Computed values

With r2SCAN+rVV10, we obtain for a surface Si atom (bonded to H and 2 Si, and to Br of the adsorbate; 1.6 Å below the adsorbate-free surface's top heavy atom) beside reacted Br2 (split into 2 × Br (on Si)) on Si(100)-(2×1) with every dimer capped by one OH and one H, the OH groups aligned on one side of the row (coverage = 0.85/nm2) (remark: the surface is metastable, as it has a lower form; other products may be lower) a Si–H bond length of 1.49 angstrom, a bond distance R(Si–Si) of 2.35 angstrom and a surface–adsorbate Si–Br bond length of 2.27 angstrom.